r²SCAN+rVV10 predicts that wurtzite Zn0.67Mg0.33O with Ce on 4.17% of the cation sites and compensating vacancies on 4.17% of the cation sites (stress-free, one quasi-random Zn28Mg16Ce2O48 cell, lowest unconstrained path found for polarization reversal in 48 formula units) has a volume per cation at the transition state of 23.02 Å^3, an axial ratio c/a of the saddle-point configuration of 1.332 and a computed band-gap energy (at the transition state) of 1.59 eV.
r²SCAN+rVV10 gives In-doped rocksalt Zn0.67Mg0.33O with In on 4.17% of cation sites and charge-compensating cation vacancies on 2.08% (stress-free, one quasi-random Zn29Mg16In2O48 cell) a volume per cation site of 19.22 Å^3.
r²SCAN+rVV10 gives vacancy-compensated Ca-doped Pca2₁ Hf0.5Zr0.5O2, Ca on 6.25% of cation sites and vacancies on 3.12% of O sites ((111) film at +2% biaxial strain, one quasi-random Hf15Zr15Ca2O62 cell, uniform polarization reversal with the polar and spacer layers swapping roles) a volume per cation at the transition state of 34.32 Å^3 and a computed band-gap energy (at the transition state) of 4.23 eV.
r²SCAN+rVV10 gives P42/nmc ZrO2 with Se replacing 3.12% of the anions (stress-free, Zr32O62Se2 cell) (remark: the tetragonal cell is distorted, and is tetragonal only on average) a volume per cation site of 35.06 Å^3.
r²SCAN+rVV10 gives wz-AlN:Ga,Lu with 16.7% Ga and 16.7% Lu as percentages of all cation sites (stress-free, one quasi-random Al32Ga8Lu8N48 cell, lowest unconstrained path found for polarization reversal in 48 formula units) a volume per cation at the transition state of 23.33 Å^3, an axial ratio c/a of the saddle-point configuration of 1.617 and a computed band-gap energy (at the transition state) of 3.23 eV.
r²SCAN+rVV10 gives the non-polar Pbcn phase of HfO2 with 6.25% of the cations replaced by Ca and 12.5% by Nb (stress-free, one quasi-random Hf26Nb4Ca2O64 cell) a volume per cation site of 35.93 Å^3.
r²SCAN+rVV10 gives vacancy-compensated Sc-doped Pca2₁ Hf0.25Zr0.75O2, Sc on 12.5% of cation sites and vacancies on 3.12% of O sites (stress-free, one quasi-random Zr21Hf7Sc4O62 cell, uniform polarization reversal through the tetragonal structure) a volume per cation at the transition state of 33.53 Å^3 and a computed band-gap energy (at the transition state) of 4.26 eV.
r²SCAN+rVV10 gives sphalerite-structure GaN:(Be,Ti) with 12.5 at.% Be and 12.5 at.% Ti relative to all cations (stress-free, one quasi-random Ga36Be6Ti6N48 cell) a volume per cation site of 21.91 Å^3.
r²SCAN+rVV10 predicts that vacancy-compensated Sr-doped Pca2₁ Hf0.5Zr0.5O2, Sr on 3.12% of cation sites and vacancies on 1.56% of O sites ((111) film at +3% biaxial strain, one quasi-random Zr16Hf15SrO63 cell, uniform polarization reversal with oxygen crossing the cation planes, through Pbcm) has a volume per cation at the transition state of 34.40 Å^3 and a computed band-gap energy (at the transition state) of 3.90 eV.
r²SCAN+rVV10 gives polar orthorhombic (Pca21) HfO2 with La on 6.25% of the cation sites and compensating vacancies on 1.56% of the O sites (clamped to the polar phase's (001) plane at +3% biaxial strain, in its own lowest orientation, one quasi-random Hf30La2O63 cell) a volume per cation site of 34.95 Å^3 and a σ_∥ (mean in-plane stress, tensile positive) of 7.4 GPa.
r²SCAN+rVV10 gives the polar orthorhombic Pca21 phase of ZrO2 with selenium on 1.56% of the anion sites (stress-free, Zr32O63Se cell, uniform polarization reversal through the tetragonal structure) (remark: the tetragonal structure is distorted) a volume per cation at the transition state of 34.71 Å^3 and a computed band-gap energy (at the transition state) of 3.53 eV.
r²SCAN+rVV10 gives vacancy-compensated Sc-doped Pca2₁ ZrO2, Sc on 12.5% of cation sites and vacancies on 3.12% of O sites ((001) film at 0% biaxial strain, one quasi-random Zr28Sc4O62 cell) a volume per cation site of 33.80 Å^3, a ⟨δ_polar⟩ of the anions from fluorite sites of 0.215 Å and a σ_∥ (mean in-plane stress, tensile positive) of 0.0 GPa.